{"compound": "the aqueous reaction SiF(GeH3)3 + H2O → SiF(OH)(GeH3)2 + GeH4", "system": "undissociated molecules at 1 mol/L in pure water, no explicit solvent", "method": "DLPNO-CCSD(T)/CBS//B3LYP-D4 plus ωB97M-V/SMD solvation", "remark": "checked against only a few measurements", "Gibbs energy of reaction at 25 °C [kJ/mol]": -82.4}
{"compound": "Si(100)-(2×1), with one H on each dimer atom", "system": "band of the Si-H stretch of SiH bonded to three Si (3 modes per cell) at the reacting site before the step Si-H* + Hf(NEtMe)4 → Si-Hf(NEtMe)3* + HNEtMe, 1.2 nm² cell", "method": "rev-vdW-DF2", "harmonic wavenumber (intensity-weighted mean) [cm-1]": 2081}
{"compound": "amorphous Al₂O₃ with 7.2 OH per 100 Å² of surface", "system": "reaction C4H10O3P* + H* → C4H10 + HO3P* at a full inhibitor layer of butylphosphonic acid (bound by BuPO3H2 + OH* → PC4H10O3* + H2O; 5.4 per nm²), 1.11 nm² cell", "method": "r2SCAN+rVV10", "remark": "one patch of a glass that a learned potential made; other bonds change too; the slab has a lower form", "H-C distance at the transition state (a bond that the reaction forms) [Å]": 1.69, "P-C distance at the transition state (a bond that the reaction breaks) [Å]": 2.41, "O-H distance at the transition state (a bond that the reaction breaks) [Å]": 1.02, "lower bound on the transition state's imaginary frequency [cm-1]": 488}
{"compound": "loss of H⁺ and H₂O from [Zn(C₃H₄N₂)(H₂O)₅]²⁺ to give [Zn(C₃H₄N₂)(OH)(H₂O)₃]⁺ in aqueous solution", "system": "ligand, in any protonation state: pyrazole", "method": "PBE0-D3(BJ)/SMD//B3LYP-D4 with 12 explicit outer waters", "remark": "the same calculation in ωB97M-V/SMD missed its lab check; the method's mean absolute error on like measurements is 2.2 log units", "pKa at 25 °C": 5.0}
{"compound": "hydrogen at the (213̄1) twin interface in hexagonal close-packed ruthenium", "system": "interstitial, 3.21 solute atoms per nm²", "method": "r2SCAN", "shortest H-Ru distance [Å]": 1.88, "Bader charge of the H solute [e]": -0.21, "expansion normal to the boundary, relative to the clean one [Å]": 0.06}
{"compound": "Nb(110) + 4.9 Cl nm⁻² (terrace)", "system": "etch step *NbO + *Cl → NbOCl(g) (the Nb is an adatom, and takes Cl from the terrace), 1.23 nm² cell", "method": "r2SCAN+rVV10", "remark": "not checked against measurements; the saddle may be that of another motion", "activation barrier [eV]": 0.43, "reverse barrier (from the adsorbed products) [eV]": 0.56}
{"compound": "the reaction CCO* → C2* + O* on Co(0001)", "method": "optB88-vdW//rev-vdW-DF2", "remark": "the same calculation in rev-vdW-DF2 missed its lab check", "activation barrier from the adsorbed reactant [eV]": 1.98}
{"compound": "dissociation of adsorbed CH₂NHC into adsorbed CH₂NC and an adsorbed H atom on Ni-terminated δ-Ni₂Si(100) (axes b < a < c)", "method": "rev-vdW-DF2", "remark": "not checked against measurements", "reaction energy (each species adsorbed separately) [eV]": -0.25}
{"compound": "bare TiN(100)", "system": "surface Ti atom (bonded to 5 N, and to 2 C of the adsorbate; 0.1 Å below the adsorbate-free surface's top heavy atom) beside intact adsorbed thiophene, coverage 0.86 per nm²", "method": "r2SCAN on r2SCAN+rVV10 geometries", "Bader charge of Ti (ground state) [e]": 1.84, "Bader charge of Ti (with the core hole, counting its charge) [e]": 1.47}
{"compound": "MeNH2 adsorbed on bare Ge(100), with buckled dimers (p(2×2))", "system": "coverage 0.78 per nm², intact", "method": "r2SCAN+rVV10", "deformation energy of the surface [eV]": 0.10, "deformation energy of the adsorbate [eV]": 0.02, "interaction energy of the deformed adsorbate and surface [eV]": -1.63, "nonlocal dispersion term of the adsorption energy [eV]": -0.21}
{"compound": "o-ZrO₂ (Pca2₁, polar)", "system": "stress-free, uniform polarization reversal with the polar and spacer layers swapping roles", "method": "r2SCAN+rVV10", "remark": "not checked against measurements; the band's highest image may be no saddle; another path to the same state is lower", "switching barrier [meV per formula unit]": 109.1}
{"compound": "amorphous HfO₂ with 6.7 OH per 100 Å² of surface", "system": "reaction SiPh(OMe)3 → SiPh(OMe)2* + OMe* (SiPh(OMe)3 = trimethoxy(phenyl)silane), 1.19 nm² cell", "method": "r2SCAN+rVV10", "remark": "this method missed its lab check on barriers; a lower path may exist; a proton moves first, over the path's highest saddle; one patch of a glass that a learned potential made; other bonds change too", "transition-state energy (relative to the separated reactants, after a proton's move) [eV]": -1.64}
{"compound": "Cl atom loss from gaseous LaCl₃(AsH₃) to form LaCl₂(AsH₃)", "method": "B2GP-PLYP-D3(BJ)//ωB97X-D3(BJ)", "remark": "not checked against measurements", "bond dissociation energy at 0 K [eV]": 5.59}
{"compound": "homogeneous gas reaction MoOF₄ + H₂O → Mo(OH)₂F₄ (addition route)", "method": "ωB97M-V//ωB97X-D3(BJ)", "remark": "not checked against measurements", "reaction enthalpy at 298 K [kJ/mol]": 43.5, "Gibbs energy of reaction at 100 °C and 1 bar [kJ/mol]": 97.3, "Gibbs energy of reaction at 200 °C and 1 bar [kJ/mol]": 111.4, "Gibbs energy of reaction at 300 °C and 1 bar [kJ/mol]": 125.3, "Gibbs energy of reaction at 400 °C and 1 bar [kJ/mol]": 138.9}
{"compound": "wurtzite AlN with Lu on 33.3% of the cation sites", "system": "(0001) film at -3% biaxial strain, one quasi-random Al32Lu16N48 cell, single domain", "method": "PBEsol", "remark": "not checked against measurements", "piezoelectric constant e33 [C/m²]": 1.36, "piezoelectric constant e31 [C/m²]": -0.74, "piezoelectric constant e15 [C/m²]": -0.57, "piezoelectric constant e31,f of a clamped film [C/m²]": -1.39}
{"compound": "monoclinic ZrO₂ (P21/c) alloyed with Ga and Ta at 12.5% and 12.5% of the metal sites, respectively", "system": "stress-free, one quasi-random Zr24Ga4Ta4O64 cell", "method": "r2SCAN+rVV10", "mean Bader charge of Ga [e]": 2.02, "mean Bader charge of Zr [e]": 2.68, "mean Bader charge of Ta [e]": 3.03, "mean Bader charge of O [e]": -1.32}
{"compound": "Ti₃Ni₄", "space_group": "No. 148", "system": "r2SCAN structure", "method": "LAK", "mean Fermi velocity [×10⁵ m/s]": 2.13}
{"compound": "gaseous ReO2(NH2)", "system": "name: amidodioxorhenium", "method": "ωB97M-V without VV10//ωB97X-D3(BJ)", "dipole moment [D]": 5.01}
{"compound": "unsupported (100) nanosheet comprising 8 cationic layers of t-Hf₀.₅Zr₀.₅O₂ (P42/nmc)", "system": "indexed on a 3.6 × 3.6 × 5.2 Å cell, Hf and Zr in alternate planes, with 5 H2O taken up on each face per 37 Å² cell", "method": "r2SCAN+rVV10", "remark": "not checked against measurements; some molecules are loosely bound and turn easily; sensitive to the arrangement of H", "mean Bader charge of H2O bound to no cations (at the face with the higher vacuum level) [e]": 0.00}
{"compound": "gaseous Ta(NtBu)H⁺", "system": "doublet, cation of: (tert-butylimido)hydridotantalum", "method": "ωB97X-D3(BJ)", "Ta-N distance [Å]": 1.703, "Ta-H distance (center to ligand) [Å]": 1.743, "H-Ta-N angle [degrees]": 95}
{"compound": "Si₃N₄(0001) (β phase, clean surface)", "system": "band of the antisymmetric Si-N stretch of N bonded to Hf and two Si (3 modes per cell) at the reacting site after the step HfCl4 → HfCl3* + Cl*, 1.5 nm² cell", "method": "HSE06-D3(BJ)", "remark": "such values missed their lab check in r2SCAN+rVV10; the product may have lower forms", "harmonic wavenumber (intensity-weighted mean) [cm-1]": 985}
{"compound": "substitutional Cl on Ti sites at the (101) twin boundary in C54 TiSi₂", "system": "2.49 solute atoms per nm², with a the shortest axis and c the longest", "method": "r2SCAN", "shortest Cl-Si distance [Å]": 2.25, "shortest Cl-Ti distance [Å]": 2.48, "Bader charge of the Cl solute [e]": -0.88, "expansion normal to the boundary, relative to the clean one [Å]": 0.16}
{"compound": "amorphous indium gallium zinc oxide with an atomic ratio of In:Ga:Zn = 2:1:2", "system": "91 O atoms, defect-free, quenched sample 3", "method": "r2SCAN", "remark": "such values missed their lab check; a learned potential made the glass", "mean size of the quadrupole coupling C_Q of ¹⁷O (over all) [MHz]": 3.12, "mean size of the quadrupole coupling C_Q of ¹⁷O (over the 28 bonded to 3 metals) [MHz]": 4.46, "mean size of the quadrupole coupling C_Q of ¹⁷O (over the 62 bonded to 4 metals) [MHz]": 2.52}
{"compound": "bare Mo(110)", "system": "MoO2Cl2 adsorbed on a full inhibitor layer of CF3COOH (bound by CF3COOH → C2OF3* + O* + ½ H2; 3.9 per nm²), less one molecule per cell,, 1.54 nm² cell, gas at 10 Pa", "method": "transition-state theory on rev-vdW-DF2//r2SCAN+rVV10", "remark": "not checked against measurements; with estimated vibrations", "log10 of the equilibrium fractional coverage by the intact molecule, ignoring reactions (400 °C)": -0.9}